First-principles data

1. MnTe in R$\bar{3}$m, #166: GGA-PBEsol density of states within about 0.4 eV of the Fermi level 0.280 states/eV per atom, highest zone-centre vibration of the computed cell 153.3 cm⁻¹, largest spin moment on one atom 3.998 μB [experiment: MnTe (NiAs type, P63/mmc): ordered moment = 5 μB (for Mn)]
2. Ga$_{3}$PAs$_{2}$ in I$\bar{4}$m2, #119: CHGNet 0.3.0 (machine-learned potential) (remark: without LO-TO splitting) highest zone-center phonon 226 cm-1
3. HfSn$_{3}$O$_{8}$ in Pmmm, #47, +4.5% equibiaxial strain in (010): GGA-PBE volume 13.8 Å³/atom
4. CdHgZnSe3 in Cm: r²SCAN mean distance from the Se site to its 4 nearest neighbours 2.598 Å
5. In$_{4}$Sb$_{3}$Bi in Pmm2, #25, shear strain of +3% between the [010] and [001] directions: GGA-PBEsol mean distance to the nearest neighbour 2.830 Å, shortest distance from Sb to its first shell of neighbours 2.813 Å, longest distance from Sb to its first shell of neighbours 2.848 Å
6. Ge$_{2}$SbScO$_{5}$ in P3m1, #156: rev-vdW-DF2 lattice constant a 3.260 Å, lattice constant c 14.44 Å, density 4.900 g/cm³, mean distance to the nearest neighbour 2.040 Å
7. ordered Hf$_{0.5}$Zr$_{0.5}$Cl$_{4}$ in P2, #3, shear strain of +1.5% between the [100] and [010] directions: HSE06@PBE calculated smallest direct gap 5.233 eV
8. Ba$_{3}$HfPb$_{2}$O$_{9}$ in P4/mmm, #123: MACE-MPA-0 (machine-learned potential) elastic constant C44 57.70 GPa, Poisson's ratio (Hill average) 0.266, longitudinal speed of sound in a polycrystal 5.056 km/s, transverse speed of sound in a polycrystal 2.855 km/s, elastic Debye temperature 376.2 K
9. Re2S3Te in P3m1: PBE+D3(BJ) density 8.854 g/cm³, mean distance to the nearest neighbour 2.445 Å, lattice constant a 3.227 Å, lattice constant c 12.40 Å, mean distance from the Re site to its 6 nearest neighbours 2.483 Å
10. tetragonal perovskite SrRuO$_{3}$ in I4/mcm, #140: vdW-DF-C09 magnetic moment 0.26 μB/atom [experiment: SrRuO3 (orthorhombic perovskite, Pnma): saturation moment per atom = 0.28 μB]
11. NbTiSe$_{3}$Te in P3m1, #156, +0.75% equibiaxial strain in (0001): r2SCAN+rVV10 lattice constant a 3.562 Å, lattice constant c 12.88 Å, density 5.929 g/cm³, mean distance to the nearest neighbour 2.629 Å, shortest distance from Nb to its first shell of neighbours 2.593 Å, longest distance from Nb to its first shell of neighbours 2.808 Å
12. CoZn$_{2}$Al$_{4}$ in Cmcm, #63: GGA-PBE formation energy -0.15 eV/atom
13. LaVO$_{3}$ in Pm$\bar{3}$m, #221: GGA-PBEsol (remark: not the ground state) lattice constant a 3.841 Å, density 6.970 g/cm³, mean distance to the nearest neighbour 2.080 Å [experiment: a = 3.91 Å (perovskite)]
14. GaAlSe3 in Cm: HSE06@PBE calculated smallest direct gap 1.639 eV
15. NbPtTe4 in P2/m, at 3 GPa: r2SCAN+D3(BJ) density of states within about 0.2 eV of the Fermi level 0.606 states/eV per atom
16. Ni$_{7}$Pd in Fm$\bar{3}$m, #225: GGA-PBEsol volume 11.0 Å³/atom